{"compound": "Se3Y2", "space_group": "R-3c, rhombohedral", "method": "HSE06", "cell volume per atom [Å³ per atom]": 28.7}
{"compound": "AlCsTe2", "space_group": "C2/c, monoclinic", "method": "HSE06", "cell volume per atom [Å³ per atom]": 42.9}
{"compound": "AgAuPtZn", "space_group": "P4mm, tetragonal", "method": "PET-MAD-S 1.6 (machine-learned potential)", "cell volume per atom [Å³ per atom]": 16.0}
{"compound": "FeK2O6Ru", "space_group": "R3m, rhombohedral", "method": "r2SCAN", "cell volume per atom [Å³ per atom]": 13.6}
{"compound": "Co5Cr2Mo", "space_group": "Cmmm, orthorhombic", "method": "HSE06", "cell volume per atom [Å³ per atom]": 10.8}
{"compound": "AgAu3Pt4W4", "space_group": "I4mm, tetragonal", "method": "EAM (force field)", "remark": "doubtful: it relaxed to a cell whose proportions differ from the given one's by over 8%", "cell volume per atom [Å³ per atom]": 16.4}
{"compound": "AgSbSe", "space_group": "Pnma, orthorhombic", "method": "PBEsol", "cell volume per atom [Å³ per atom]": 28.5}
{"compound": "In2MgRh3", "space_group": "P-3m1, trigonal", "method": "MACE-MPA-0 (machine-learned potential)", "cell volume per atom [Å³ per atom]": 16.5}
{"compound": "Nb2NiS4", "space_group": "P-1", "method": "PBEsol", "cell volume per atom [Å³ per atom]": 15.8}
{"compound": "PSbSnSr2", "space_group": "Cm, monoclinic", "method": "PET-OMat-S (machine-learned potential)", "cell volume per atom [Å³ per atom]": 31.9}
{"compound": "AlCu8Ga3Y2", "space_group": "P-4m2, tetragonal", "method": "SevenNet-l3i5 (machine-learned potential)", "cell volume per atom [Å³ per atom]": 15.1}
{"compound": "Cu3Mg2Si4Sr2Zn", "space_group": "Cm, monoclinic", "method": "PBEsol", "cell volume per atom [Å³ per atom]": 18.2}
{"compound": "FrI3Zn", "space_group": "Cmc21, orthorhombic", "method": "PET-MAD-S 1.6 (machine-learned potential)", "remark": "doubtful: it relaxed to a cell whose proportions differ from the given one's by over 8%", "cell volume per atom [Å³ per atom]": 44.8}
{"compound": "MoPt2Se8V", "space_group": "P2, monoclinic", "method": "r2SCAN+rVV10", "remark": "doubtful", "cell volume per atom [Å³ per atom]": 21.6}
{"compound": "ScSnTe", "space_group": "P4/nmm, tetragonal", "method": "r2SCAN+SOC", "cell volume per atom [Å³ per atom]": 25.3}
{"compound": "SrCa2Zn2Ga7", "space_group": "R-3m", "method": "PET-OMat-S (machine-learned potential)", "cell volume per atom [Å³ per atom]": 20.8}
{"compound": "CaRu3Ta2", "space_group": "P4/mmm, tetragonal", "method": "mBEEF", "cell volume per atom [Å³ per atom]": 17.1}
{"compound": "NbSSe5W2", "space_group": "Cm, monoclinic", "method": "GFN1-xTB (tight binding)", "cell volume per atom [Å³ per atom]": 17.9}
{"compound": "Al3Cu2Ga3La2", "space_group": "C2, monoclinic", "method": "r2SCAN", "cell volume per atom [Å³ per atom]": 19.2}
{"compound": "Br3HfK", "space_group": "P63/mmc, hexagonal", "method": "r2SCAN", "cell volume per atom [Å³ per atom]": 30.2}
{"compound": "PdPtS4", "space_group": "C2/m, monoclinic", "method": "LDA", "remark": "doubtful: it relaxed to a cell whose proportions differ from the given one's by over 8%", "cell volume per atom [Å³ per atom]": 16.1}
{"compound": "Zr3PdNi3P4", "space_group": "Pm", "method": "PBEsol", "cell volume per atom [Å³ per atom]": 14.9}
{"compound": "I2N2S", "space_group": "P21/c, monoclinic", "method": "r2SCAN+D3(BJ)", "cell volume per atom [Å³ per atom]": 28.4}
{"compound": "H6SeSBr2", "space_group": "R3m", "method": "HSE06+D3", "cell volume per atom [Å³ per atom]": 16.5}